First-principles data

crystal	space group	system	functional	result
orthorhombic Hf$_3$O$_2$S$_4$	No. 58	-	r2SCAN+rVV10	modulus of rigidity (G) 54 GPa; Young's modulus (Y) 136 GPa
monoclinic CsRb$_5$BaSi$_8$O$_{20}$	No. 7	-	HSE06	computed smallest direct band-gap energy E$_g$,dir 5.99 eV; computed SOC-corrected band gap 5.96 eV
orthorhombic Cs$_2$HgGe	No. 63	temperature: 300	Boltzmann equation in r2SCAN	r2SCAN Boltzmann-equation mean phonon linewidth relative to frequency at 300 K 5.90 %
hexagonal Zr$_2$Mo$_2$SiC$_3$	No. 194	-	PBEsol	modulus of rigidity (G) 155 GPa; Young's modulus (Y) 385 GPa
beta-magnesium dihydride	No. 205	-	harmonic phonons in HSE06 (as a correction to r2SCAN's)	lowest HSE06 optical phonon frequency at Γ (negative if imaginary) 150 cm^-1; highest Γ-point phonon frequency without LO-TO splitting (HSE06) 1333 cm^-1; lowest HSE06 phonon frequency among modes that double the primitive cell (negative if imaginary) 124 cm^-1; HSE06 most negative phonon frequency (0 if no imaginary modes) 0 cm^-1; highest HSE06 phonon frequency 1358 cm^-1; average vibrational frequency calculated with the HSE06 hybrid functional 740 cm^-1
orthorhombic CsCuZnTiSe$_4$	No. 40	-	HSEsol, of the electrons alone, at long wavelengths	Δn 0.182; refractive index 2.203
monoclinic Zn$_2$HfTiN$_4$	No. 7	(010) face	r2SCAN	surface energy γ 1.8 J m⁻²
tetragonal Sc$_5$Sb$_4$Se	No. 87	-	r2SCAN	magnetic moment per atom 0.0 μB per atom
cubic Lu$_3$ZrN$_4$	No. 221	-	r2SCAN	rms electron velocity at the Fermi level 9.39 10⁵ m/s; plasma frequency for light polarized along a 4.83 eV; b-axis plasma frequency 4.83 eV; plasma frequency ω$_p$ along c 4.83 eV
cubic CaRh$_2$O$_4$	No. 227	temperature: 300	Boltzmann equation in PET-MAD, on a structure that the potential relaxed and DFT didn't	average lattice thermal conductivity at 300 K from the Boltzmann transport equation with a machine-learned potential 17.95 W/m·K; MLIP-BTE lattice thermal conductivity κ$_L$ in the best-conducting direction at 300 K 17.95 W/m·K; smallest eigenvalue of κ$_{lat}$ (ML potential, phonon BTE, T = 300 K) 17.95 W/m·K; ratio of maximum to minimum directional lattice thermal conductivity at 300 K from the Boltzmann transport equation with a machine learning interatomic potential 1.00; average isotopically pure lattice thermal conductivity at 300 K (BTE, machine-learning potential) 18.07 W/m·K; phonon ⟨Γ/ω⟩ at 300 K (MLIP, BTE) 0.74 %
orthorhombic ordered Hf$_{0.5}$Ti$_{0.5}$O$_2$	No. 29	(010) face	r2SCAN	surface energy γ 1.4 J m⁻²
BaGe	Cmcm	spin-orbit: if heavy	isotropic Eliashberg theory in r2SCAN	superconducting transition temperature from isotropic Eliashberg theory 0.0 K
tetragonal copper(I) aluminate (CuAlO$_2$)	No. 119	-	r2SCAN+U	modulus of rigidity (G) 30 GPa; Young's modulus (Y) 83 GPa
monoclinic HgZn$_2$Te$_3$	No. 9	-	r2SCAN+rVV10	bulk modulus 49 GPa
rhombohedral CoBO$_3$	No. 167	-	r2SCAN	bulk modulus 243 GPa
orthorhombic ordered Ga$_{0.2}$Al$_{0.8}$N	No. 44	-	r2SCAN	atomic volume 11 Å³ per atom
GeO	P212121	-	AMSET without the carriers' screening of phonons (r2SCAN's bands fitted to HSE06's, with spin-orbit coupling)	fraction of electron scattering due to polar phonons in the pure crystal at 900 K 92 %; thermoelectric power factor (PF) anisotropy ratio, best/worst axis, with electron doping optimised for the best axis (AMSET, T = 900 K) 3.7; maximum n-type power factor along the best axis at 900 K (AMSET) 9.7 μW/(cm K²); n-type electrical conductivity from AMSET at a carrier density of 10¹⁹ cm⁻³ and T = 900 K 19 S/cm; electron mobility at n = 10¹⁹ cm⁻³ and 900 K (AMSET) 12 cm²/Vs
Au1 Mn3 Te4 Tl1	Ima2	-	r2SCAN+rVV10	bulk modulus 24 GPa
tetragonal BaBe$_{11}$As$_2$P$_6$	No. 119	-	r2SCAN+rVV10	crystallographic density D$_x$ 3.25 g cm⁻³; E$_{coh}$ per atom 4.04 eV/atom; N(E$_F$) 0.005 per eV per atom
tetragonal Sc$_4$O$_5$	No. 87	-	PBEsol	magnetic moment per atom 0.0 μB per atom
K3Li2Nb5O15	P4bm	-	r2SCAN	formation energy -2.8 eV/atom
monoclinic BaPb$_2$Si$_3$O$_9$	No. 15	(10$\bar{1}$) face	r2SCAN	surface energy γ 0.4 J m⁻²
cubic Sn$_3$P$_4$	No. 215	-	r2SCAN	computed smallest direct band-gap energy E$_g$,dir 1.17 eV
rhombohedral Y$_2$ThGe$_4$Si$_8$O$_4$	No. 166	(10$\bar{1}$4) face	r2SCAN	surface energy γ 1.3 J m⁻²
monoclinic Na$_2$NiHfO$_4$	No. 10	-	r2SCAN	bulk modulus 116 GPa
triclinic Cs$_2$TlInSb$_2$	No. 2	-	HSE06	computed smallest direct band-gap energy E$_g$,dir 1.18 eV; computed SOC-corrected band gap 0.92 eV
BiCuVO5	P212121	-	r2SCAN	formation energy -1.7 eV/atom
half-Heusler LaPdBi	-	-	r2SCAN	formation energy -1.1 eV/atom
monoclinic Sr$_2$V$_3$O$_9$	No. 9	-	r2SCAN+U	crystallographic density D$_x$ 4.23 g cm⁻³; decomposition energy ΔE$_d$ (compound minus competing phases) -6 meV per atom
trigonal ordered Sn$_{0.5}$Si$_{0.5}$As	No. 156	-	r2SCAN+rVV10	formation energy 0.0 eV/atom
orthorhombic TlAgZn$_2$As$_2$Se$_4$S$_2$	No. 23	-	r2SCAN	modulus of rigidity (G) 15.9 GPa; Young's modulus (Y) 41 GPa
tetragonal Ag$_2$InAlSe$_4$	No. 82	-	a fit to the RPA's screening (on r2SCAN's bands)	screening parameter μ 1.19 Å⁻¹